crystal; symmetry; system; functional; upper cut-off frequency enclosing 50% of the integrated spectral thermal conductivity κ(ω) [cm^-1]; upper cut-off frequency enclosing 90% of the integrated spectral thermal conductivity κ(ω) [cm^-1]
Ca₂PtAlO₆; P2₁/c; absolute temperature 300 K; r²SCAN; 82; 169
α-Ga4GeO8; C2/m; at 600 K; r²SCAN; 83; 235
Sc2GeO5; C2/c; at 600 K; r²SCAN; 67; 154
Na2HgO2; I4/mmm; at 300 K; r²SCAN; 56; 185
Al₃AsTe₃; Cm; absolute temperature 600 K; r2SCAN+rVV10; 51; 97
LaAlO₃ (lanthanum aluminium oxide); Cmcm; absolute temperature 600 K; r²SCAN; 56; 322
α-quartz silicon(IV) oxide; P3₂21; absolute temperature 300 K; r²SCAN; 99; 373
RuGa2; Fddd; at 600 K; r²SCAN; 82; 197
CaCuGeO4·H2O; P21/c; at 600 K; r²SCAN; 63; 158
SrCaF4; P4/mmm; at 600 K; r²SCAN; 80; 247
huntite-type dysprosium aluminoborate; -; absolute temperature 300 K; r²SCAN; 107; 293
YIn₂AlS₆; C2/c; absolute temperature 300 K; r2SCAN+rVV10; 31; 102